First-principles data

Within HSE06 ΔSCF on r²SCAN+rVV10 geometries, a surface In atom (bonded to 5 O; 1.5 Å below the adsorbate-free surface's top heavy atom) beside the adsorbed product of the step O-H* + GaMe3 → O-GaMe2* + CH4 on bixbyite-phase In2O3(111) after hydroxylation, with 3.4 OH/nm² in bridging positions (coverage = 0.56/nm2) (remark: its lab check passed, but had no case like this; the product may have lower forms) is found to have an indium 3d5/2 core-electron binding energy shift (ΔCEBE) from the same level in the substrate of 0.55 eV. Within r²SCAN ΔSCF on r²SCAN+rVV10 geometries, an In atom (bonded to 3 Cl, and to O of the surface) of intact adsorbed InCl3 on OH-terminated α-quartz SiO2(0001) with 9.7 OH nm⁻² as geminal silanols (coverage = 0.70/nm2) (remark: not checked against measurements) is found to have a ΔBE(In 3d5/2) vs. gas-phase InCl3 (reference In bonded to 3 Cl) of -1.62 eV, an initial-state contribution to the In 3d5/2 core-level shift relative to In bonded to 3 Cl in gas-phase InCl3 of -0.86 eV and a core-hole screening part of the In 3d5/2 CLS relative to In coordinated to 3 Cl in an isolated InCl3 molecule of -0.76 eV.